Simulation summary

ordered Ge$_{0.5}$Sn$_{0.5}$O in P4mm was studied in DFT (LDA) (remark: doubtful: it includes the strain energy of another functional's geometry), where its energy of formation equals -1.39 eV/atom. Mo$_{4}$N$_{3}$ in I4/mmm was studied in DFT (PBE) (remark: doubtful: it includes the strain energy of another functional's geometry), where its energy of formation equals -0.20 eV/atom. Sn$_{2}$InCu in P-6m2 was studied in DFT (r2SCAN), where its energy of formation equals 0.08 eV/atom. Within DFT (PBE), WC-type NbN in P-6m2 (remark: doubtful: it includes the strain energy of another functional's geometry) is found to have an energy of formation of -1.17 eV/atom. Experiment gives NbN (ε, hexagonal, P63/mmc) a formation enthalpy of -234 kJ/mol, or -1.21 eV/atom. Within DFT (LDA), SnSi$_{11}$ in P3m1 is found to have an energy of formation of 0.06 eV/atom. SnVSe$_{4}$ in P3m1 was studied in PBE+D3(BJ), where its energy of formation equals -0.44 eV/atom. Within DFT (r2SCAN), ordered Pd$_{2}$Ge$_{0.25}$Si$_{0.75}$ in Pm (remark: doubtful: it includes the strain energy of another functional's geometry) is found to have an energy of formation of -0.64 eV/atom. InLiPI in R3m was studied in PBE+D3(BJ), where its energy of formation equals -0.63 eV/atom. Al$_{2}$InBP$_{4}$ in P3m1 was studied in DFT (PBEsol), where its energy of formation equals -0.17 eV/atom. AgCuNi$_{2}$ in F-43m was studied in DFT (LDA), where its energy of formation equals 0.26 eV/atom. Zr$_{2}$BiKO$_{6}$ in I-42m was studied in DFT (r2SCAN) (remark: doubtful), where its energy of formation equals -2.78 eV/atom. SnCd$_{4}$GeSi$_{2}$N$_{8}$ in P1 was studied in PBE+D3 (remark: doubtful: it includes the strain energy of another functional's geometry), where its energy of formation equals -0.24 eV/atom. Within MACE-MPA-0 (machine-learned potential), Cr$_{3}$MoSi$_{4}$ in R3 is found to have an energy of formation of -0.32 eV/atom. Mn5Si3-type Zr5Si3 in P63/mcm was studied in DFT (PBE), where its energy of formation equals -0.83 eV/atom. When it is measured, the formation enthalpy is -137.6 kcal/mol (298 K). SnGaKO$_{4}$ in P6$_{3}$ was studied in WC (remark: doubtful: it includes the strain energy of another functional's geometry), where its energy of formation equals -1.67 eV/atom. Within WC, ZrHf$_{2}$S$_{6}$ in Immm (remark: doubtful: it includes the strain energy of another functional's geometry) is found to have an energy of formation of -1.39 eV/atom. CoIrSi$_{2}$ in Pmn2$_{1}$ was studied in SevenNet-0 (machine-learned potential), where its energy of formation equals -0.63 eV/atom. K3NaS2O8 in P-3m1 was studied in LAK, where its energy of formation equals -2.12 eV/atom. Within MACE-MPA-0 (machine-learned potential), Ni$_{2}$FeMn in Imm2 is found to have an energy of formation of -0.03 eV/atom. Rh4PAs in R-3m was studied in r2SCAN+rVV10 (remark: doubtful: it includes the strain energy of another functional's geometry), where its energy of formation equals -0.66 eV/atom. Within DFT (r2SCAN), SnTiTe$_{4}$ in Imma (remark: doubtful: it includes the strain energy of another functional's geometry) is found to have an energy of formation of -0.43 eV/atom. NbTa$_{2}$TiO$_{8}$ in Cmmm was studied in vdW-DF-cx (remark: doubtful: it includes the strain energy of another functional's geometry), where its energy of formation equals -2.86 eV/atom. Within PBE+D3(BJ), Sn$_{2}$La in Cmce is found to have an energy of formation of -0.58 eV/atom. Within DFT (r2SCAN), HfGeSi$_{2}$O$_{8}$ in P222$_{1}$ is found to have an energy of formation of -2.74 eV/atom.